{"compound": "amorphous In-Zn oxide (In:Zn = 1:5)", "system": "O atom (bonded to 4 Zn at 1.95 to 2.06 Å), defect-free, quenched sample 5", "method": "LAK on r2SCAN geometries", "remark": "such values missed their lab check; a learned potential made the glass", "¹⁷O quadrupolar coupling constant C_Q [MHz]": -2.85}
{"compound": "amorphous InGaZnO4 with a low mass density of 4.75 g cm⁻³", "system": "O atom (bonded to 2 In and 1 Ga; to 3 In and 1 Ga without the defect; 2.39 Å from the defect) at interstitial H (charge -1; as a hydroxyl; nearest metals In at 2.5 Å, Zn at 2.7 Å, Zn at 2.7 Å, In at 3.6 Å and Ga at 3.6 Å)", "method": "HSE06 on r2SCAN geometries", "remark": "such values missed their lab check; a learned potential made the glass; metals trap two of the electrons, and in HSE06 such forms are almost never as stable as charge +1; the sign means little, as η is near 1", "¹⁷O quadrupolar coupling constant C_Q [MHz]": -3.53}